DFT results

DFT (PBEsol) run on scandium nickel silicide (Sc₅Ni₄Si₆) (space group No. 71), (013) surface, no spin finished: surface energy γ = 1.83 J m⁻²
r²SCANh run on ordered SrHf₀.₈₇₅Ti₀.₁₂₅N₂ (space group No. 12) finished: magnetic moment = 0.00 Bohr magnetons per atom
DFT (r2SCAN) run on ordered Cd₀.₇₅Zn₀.₂₅Te (space group No. 215) finished: electronic part of the relative permittivity at the r²SCAN level = 7.61
DFT (r2SCAN) run on palladium sulfide (Pd₁₆S₇) (space group No. 217), (211) surface finished: surface energy γ = 1.07 J m⁻²